Computed values

* monoclinic ordered Hf0.5Zr0.5Se2 in #11, ε_[100] = -3%, uniaxial: DFT (r2SCAN) longest distance from Se to its first shell of neighbours 2.975 Å, mean transverse strain 0.960 %